Simulation summary

PBEsol+DMFT gives MnRu₅Al₁₀ in I4mm, no. 107 a largest paramagnetic-state d-shell local moment at long times of 1.900 μB, a max. d-shell μ_inst of 2.501 μB and a quasiparticle mass renormalisation of 2.785. DFT-PBEsol predicts that NiCu₂Al in I4/mmm, no. 139 has a C33 of 218.2 GPa, a C44 of 86.54 GPa and a Poisson's ratio (Hill) of 0.348. DFT-PBEsol gives a neutral O interstitial in ZrTi3Au4 in P4mm (32-atom cell, from the pure elements) a ΔE_f of -4.51 eV. hybrid DFT (HSE06) predicts that Fe substituting for Rh in C15 LaRh2 in Fd-3m (1 in 16) (remark: doubtful) has a density of states within about 0.4 eV of the Fermi energy of 0.441 states/eV per atom.